DFT results

β-indium(II) selenide, 2D sheet, 2L by r2SCAN+D3(BJ) -> average nearest-neighbor distance ⟨dNN⟩ 2.644 Å, thickness d from the bottommost to the topmost atom 13.84 Å, average spacing between adjacent layers 8.507 Å
GaMg4Pt2Si(11-20) surface [P-6m2, No. 187], t_film = 6.5 Å by r2SCAN -> average nearest-neighbor distance ⟨dNN⟩ 2.607 Å, z_max − z_min of the slab's atomic positions 4.736 Å, min. internuclear distance 2.333 Å
Co2NiTa, (100)-oriented slab, ca. 9 Å thick, outermost cobalt exchanged for copper by PBEsol -> average nearest-neighbor distance ⟨dNN⟩ 2.465 Å, thickness d from the bottommost to the topmost atom 7.418 Å, nearest-neighbor distance between a substituted site and the rest of the film 2.509 Å
MnPt3(0001) surface [P6_3/mmc, No. 194], t_film = 9.0 Å by PBEsol -> average nearest-neighbor distance ⟨dNN⟩ 2.711 Å, z_max − z_min of the slab's atomic positions 6.754 Å, min. internuclear distance 2.680 Å
Au4RhSc5(110) surface [P4/mmm, No. 123], t_film = 4.7 Å by r2SCAN -> average nearest-neighbor distance ⟨dNN⟩ 2.707 Å, z_max − z_min of the slab's atomic positions 2.467 Å, min. internuclear distance 2.573 Å
AlIn4P2Sb3(100) surface [C2, No. 5], t_film = 4.9 Å by r2SCAN -> average nearest-neighbor distance ⟨dNN⟩ 2.555 Å, z_max − z_min of the slab's atomic positions 2.974 Å, min. internuclear distance 2.320 Å
Cl2IRbSn(001) surface [P2_1/m, No. 11], t_film = 8.2 Å by r2SCAN (remark: doubtful: the cell's symmetry or starting geometry may have kept it from a lower structure) -> average nearest-neighbor distance ⟨dNN⟩ 2.795 Å
InPt5(100) surface [C2/m, No. 12], t_film = 9.2 Å by r2SCAN -> average nearest-neighbor distance ⟨dNN⟩ 2.751 Å, z_max − z_min of the slab's atomic positions 7.291 Å, min. internuclear distance 2.730 Å